| crystal | symmetry | theory | remark | alloy formation enthalpy from the R3̄m parent compounds NiAl₃ and NiIn₃ [meV per atom] |
|---|---|---|---|---|
| ordered NiAl₀.₅In₂.₅ | P2/m, monoclinic | vdW-DF-cx | doubtful: the cell and its end members may not have kept one structure | 84.88 |